Simulation summary

Compound & Space group & Case & Method & Remark & Defect formation energy [eV] \\
\hline
tetragonal HfZrGe$_2$S$_2$ & P4mm, no. 99 & neutral $\mathrm{Vac_{Hf}}$ defect, pure-element reservoirs, 24-atom supercell & DFT (PBEsol) & doubtful: it includes the strain energy of another functional's geometry & 3.34 \\